DFT results

Q: What does r2SCAN+rVV10//rev-vdW-DF2 give for the bond-breaking step MoOF4* → MoOF3* + fluorine adatom on molybdenum (110) with a preadsorbed CO density of 10.7 nm⁻² (slab cell with a surface area of 1.12 nm²) (remark: the same calculation in rev-vdW-DF2 missed its lab check on clean surfaces' barriers; it binds differently on the clean surface)?
A: The energy of the transition state less that on the clean surface, both relative to the gas is 3.03 eV.

Q: What does RPBE//rev-vdW-DF2 give for the reaction H2O2* → OOH* + H* on Ir(111) precovered with 3.1 acac per nm² (1.61 nm² cell, acac: acetylacetonate) (remark: the layer has a lower arrangement that the search missed; the search may have missed a lower arrangement of the layer; it binds differently on the clean surface; the clean surface's cell may differ in width)?
A: The energy of the transition state less that on the clean surface, both relative to the gas is 0.61 eV.

Task: estimate the optB88-vdW//rev-vdW-DF2 result for the reaction Si3H8* → SiH3SiHSiH3* + H* on Si-terminated Mo3Si(110) precovered with 5.9 I per nm² (1.35 nm² cell) (remark: the same calculation in rev-vdW-DF2 missed its lab check on clean surfaces' barriers; the layer rearranges into a higher form than its reference, and a lower one may exist; it binds differently on the clean surface).
Answer: energy of the transition state less that on the clean surface, both relative to the gas 2.24 eV

Task: estimate the RPBE//rev-vdW-DF2 result for the reaction Ru(Me-amd)2(CO)2* → Ru(CH3NC(CH3)NCH2)(Me-amd)(CO)2* + H* on Ru(0001) precovered with 23.9 B per nm² (1.59 nm² cell, Me-amd: N,N'-dimethylacetamidinate) (remark: the saddle has no imaginary mode on a rigid slab; the surface itself rearranges; the search may have missed a lower arrangement of the layer; the clean surface was searched harder than the layer; it binds differently on the clean surface).
Answer: energy of the transition state less that on the clean surface, both relative to the gas 0.71 eV

Q: What does r2SCAN+rVV10//rev-vdW-DF2 give for surface reaction SiH3CH3* → CH3* + SiH3* over Si-terminated C54-phase TiSi2(111) pre-covered by 10.3 Cl atoms per square nanometre (slab cell with a surface area of 1.36 nm²) (remark: the same calculation in rev-vdW-DF2 missed its lab check on clean surfaces' barriers; the layer has a lower arrangement that the search missed; the barrier may be too high, as the path starts above the reactants' lowest state; the surface itself rearranges; counts from the reactant's rearranged layer; the top may be too high, as its layer is in a higher form than the reactant's; may include a further rebuilding of the surface; it binds differently on the clean surface)?
A: The energy of the transition state less that on the clean surface, both relative to the gas is 2.36 eV.

Task: estimate the rev-vdW-DF2 result for the reaction Rh(C2H4)2(acac)* → Rh(CH3C(O)CHC(CH2)O)(C2H4)2* + H* on Rh(211) precovered with 11.2 H per nm² (1.78 nm² cell, acac: acetylacetonate) (remark: this method missed its lab check on clean surfaces' barriers; it binds differently on the clean surface).
Answer: energy of the transition state less that on the clean surface, both relative to the gas 0.82 eV

Q: What does optB88-vdW//rev-vdW-DF2 give for the reaction Ni(dmap)2* → Ni(CH3N(CH3)CH2C(CH3)O)(dmap)* + H* on Ni/Si-terminated NiSi(111) precovered with 2.6 H per nm² (1.54 nm² cell, dmap: 1-dimethylamino-2-propoxide) (remark: the same calculation in rev-vdW-DF2 missed its lab check on clean surfaces' barriers; the layer rearranges into a higher form than its reference, and a lower one may exist; the clean surface was searched harder than the layer)?
A: The energy of the transition state less that on the clean surface, both relative to the gas is 0.60 eV.

Q: What does r2SCAN+rVV10//rev-vdW-DF2 give for the reaction Cu(hfac)(vtms)* → Cu(hfac)* + vtms* on Al-terminated θ-CuAl2(001) precovered with 21.9 Cu per nm² (1.83 nm² cell, hfac: hexafluoroacetylacetonate, vtms: vinyltrimethylsilane, SiC5H12) (remark: the same calculation in rev-vdW-DF2 missed its lab check on clean surfaces' barriers; the surface itself rearranges; counts from the reactant's rearranged layer; the layer is metastable; it binds differently on the clean surface; the clean surface's value is doubtful)?
A: The energy of the transition state less that on the clean surface, both relative to the gas is -0.27 eV.